DFT results

an antipolar o-Hf0.5Zr0.5O2 (001) film (Pbca, freestanding, 6 cation layers thick) (hkl in the 10.0 × 5.2 × 5.1 Å setting, alternating-plane Hf/Zr ordering, unpassivated, 1 Sr-substituted Hf sites and 1 O vacancy per 53 Å² cell, dopants in the second cation layer) was studied in one-shot HSE06 on r²SCAN+rVV10 orbitals and geometries (remark: the same calculation in r2SCAN+rVV10 missed its lab check; includes a lasting rearrangement of the host; the doped film is only metastable with the dopants in the middle; includes a rearrangement of a face with the dopants in the middle), where its energy of segregation from the centre of the film (negative if favourable) equals -1.305 eV per Sr.